Computed values

compound  space group  system  functional  d_max from Se to its first coordination shell [Å]  out-of-plane strain normal to (001) [%]
monoclinic ordered NbSe0.5S0.5  Cm  +2% biaxial strain in the (001) plane  r2SCAN  2.720  -1.452